Simulation summary

We ran ωB97X-D3(BJ) on the reaction of SiH₂Cl₂ with (CH₃)₃CNH₂ to form SiH₂ClNHC(CH₃)₃ and HCl in the gas phase and found that its Si-Cl distance (reacting bond in the first reactant) is 2.04 Å, its Si-Cl Mayer bond order (reacting bond in the first reactant) is 1.18, its Hirshfeld charge on the Si in the first reactant is 0.35 e, its H-N distance (reacting bond in the second reactant) is 1.02 Å and its H-N Mayer bond order (reacting bond in the second reactant) is 0.99.
We ran ωB97X-D3(BJ) on the reactant-complex minimum on the gas-phase potential energy surface for MoCl₅ + Si(NH₂)₄ → Mo(NH₂)Cl₄ + SiCl(NH₂)₃ (doublet; second reactant: a molecular model of an amino group; surface modeled: silicon nitride) and found that its Si-Cl distance (bond that the reaction forms) is 3.36 Å and its Si-Cl Mayer bond order (bond that the reaction forms) is 0.05.
We ran ωB97X-D3(BJ) on the reactant complex of the gas-phase reaction HfCpCl3 + Si(OH)(OSiH3)3 → HfCp(OH)Cl2 + SiCl(OSiH3)3 (singlet; second reactant: a molecular model of a lone silanol; surface modeled: silica) and found that its Si-Cl distance (bond that the reaction forms) is 3.30 Å and its Si-Cl Mayer bond order (bond that the reaction forms) is 0.07.
When the product complex of the gas-phase reaction SiCl3(CH2CH2CH3) + Si(OH)(OSiH3)3 → SiCl2(OH)(CH2CH2CH3) + SiCl(OSiH3)3 (singlet; second reactant: a molecular model of a lone silanol; surface modeled: silica) is calculated with ωB97X-D3(BJ), the Si-Cl distance (bond that the reaction breaks) is 5.17 Å, the Si-Cl Mayer bond order (bond that the reaction breaks) is 0.00, the Si-O distance (bond that the reaction breaks) is 3.73 Å, the Si-O Mayer bond order (bond that the reaction breaks) is 0.00, the Si-O distance (bond that the reaction forms) is 1.62 Å and the Si-O Mayer bond order (bond that the reaction forms) is 1.32.
We ran ωB97X-D3(BJ) on the gas-phase reaction SiCl(CH3)3 + Si(NH2)3 → Si(CH3)3 + SiCl(NH2)3 (second reactant: a molecular model of a K centre, which is a threefold Si with an unpaired electron; surface modeled: silicon nitride) and found that its Si-Cl distance (new bond in the second product) is 2.07 Å, its Si-Cl Mayer bond order (new bond in the second product) is 1.10 and its Hirshfeld charge on the Si in the second product is 0.44 e.
We ran ωB97X-D3(BJ) on the product complex of the gas-phase reaction HfCpCl3 + SiH(OSiH3)3 → HfHCpCl2 + SiCl(OSiH3)3 (singlet; second reactant: a molecular model of a hydride; surface modeled: silica) and found that its Si-Cl distance (bond that the reaction forms) is 2.03 Å and its Si-Cl Mayer bond order (bond that the reaction forms) is 1.19.
We ran PBE0-D3(BJ) on gaseous SiCl3(StBu) and found that its Si-Cl distance (centre to ligand) is 2.041 Å, its Si-S distance (centre to ligand) is 2.092 Å, its intrinsic atomic orbital charge on the central Si is 1.02 e and its Bader charge on the central Si is 2.87 e.
When the gas-phase protonolysis TS for SiH₂Cl₂ + HCOOH → SiH₂ClOCHO + HCl (singlet pathway) is calculated with ωB97X-D3(BJ), the Si-Cl distance (breaking bond) is 2.27 Å, the Si-Cl Mayer bond order (breaking bond) is 0.78, the H-O distance (breaking bond) is 1.01 Å, the H-O Mayer bond order (breaking bond) is 0.82, the Si-O distance (forming bond) is 1.91 Å and the Si-O Mayer bond order (forming bond) is 0.58.
We ran ωB97X-D3(BJ) on gaseous SiCl2(NCMe)⁺ (doublet, cation of: (acetonitrile)dichlorosilicon) and found that its Si-Cl distance (center to ligand) is 1.998 Å, its Si-N distance is 1.838 Å, its Cl-Si-Cl angle is 116 degrees and its Cl-Si-N angle is 103 degrees.
When the intermediate in the aqueous cleavage of the Si-Cl bond of Si(OSiH3)(OH)2-Cl (a cluster model of SiO2 with leftover Cl) by F⁻ (3 further explicit waters, etchant at 1 mol/L, associative path; at this point: adduct) is calculated with B3LYP-D4/C-PCM, the Si-Cl distance (bond to the leaving group) is 2.381 Å, the Si-F distance (new bond) is 1.711 Å and the angle between the new bond and the bond to the leaving group is 177 degrees.
We ran ωB97X-D3(BJ) on the transition state for the gas-phase abstraction reaction SiH₂Cl₂ + CH₃ → SiH₂Cl + CH₃Cl (reaction path with spin multiplicity 2) and found that its Si-Cl distance (breaking bond) is 2.44 Å, its Si-Cl Mayer bond order (breaking bond) is 0.62, its C-Cl distance (forming bond) is 1.95 Å and its C-Cl Mayer bond order (forming bond) is 0.66.
When the homogeneous gas-phase silylation step SiCl₄ + SiHCl₃ → Si₂Cl₆ + HCl is calculated with ωB97X-D3(BJ), the Si-Cl distance (reacting bond in the first reactant) is 2.02 Å, the Si-Cl Mayer bond order (reacting bond in the first reactant) is 1.25, the Hirshfeld charge on the Si in the first reactant is 0.34 e, the H-Si distance (reacting bond in the second reactant) is 1.47 Å and the H-Si Mayer bond order (reacting bond in the second reactant) is 0.94.
We ran B3LYP-D4/C-PCM on the first intermediate in the aqueous cleavage of the Si-Cl bond of SiCl2(OH)-Cl by acid hydrolysis with H3O⁺ (3 further explicit waters, etchant at 1 mol/L, associative path; at this point: adduct) and found that its Si-Cl distance (bond to the leaving group) is 2.094 Å.
We ran B3LYP-D4/C-PCM on the second transition state in the aqueous cleavage of the Si-Cl bond of SiCl3-Cl by F⁻ (3 further explicit waters, etchant at 1 mol/L, associative path; at this point: Si-Cl breaks) and found that its Si-Cl distance (bond to the leaving group) is 2.779 Å and its magnitude of the imaginary frequency is 146 cm-1.
We ran ωB97X-D3(BJ) on the reaction of SiH₂I₂ with HCl to form SiHClI₂ and H₂ in the gas phase and found that its Si-Cl distance (new bond in the first product) is 2.03 Å, its Si-Cl Mayer bond order (new bond in the first product) is 1.21, its Hirshfeld charge on the Si in the first product is 0.25 e, its H-H distance (new bond in the second product) is 0.76 Å and its H-H Mayer bond order (new bond in the second product) is 1.00.
When the saddle point on the gas-phase reaction path from SiCl₃(CH₂CH₂CH₃) + Si(NH₂)₄ to Si(NH₂)₃(NHSiCl₂(CH₂CH₂CH₃)) + HCl (singlet path, step 2 of 2; second reactant: a molecular model of an amino group; surface modeled: silicon nitride) is calculated with ωB97X-D3(BJ), the Si-Cl distance (bond that the reaction breaks) is 3.80 Å, the Si-Cl Mayer bond order (bond that the reaction breaks) is 0.03, the H-N distance (bond that the reaction breaks) is 1.22 Å, the H-N Mayer bond order (bond that the reaction breaks) is 0.47, the Si-N distance (bond that the reaction forms) is 1.77 Å and the Si-N Mayer bond order (bond that the reaction forms) is 1.04.